Simulation summary

orthorhombic O₆WY₂(0 1 0) slab (P2₁2₁2₁) / DFT (r2SCAN) / surface formation energy: 1.1 J m-2
orthorhombic MnPd₂(2 1 0) slab (Pnma) / DFT (r2SCAN) / surface formation energy: 1.5 J m-2
rhombohedral InScSe₂(0001) slab (R-3m) / r2SCAN+rVV10 / surface formation energy: 0.2 J m-2
orthorhombic As₃CoFe₂Ta₂Ti(1 0 0) slab (Imm2), spin polarization neglected / DFT (r2SCAN) / surface formation energy: 2.4 J m-2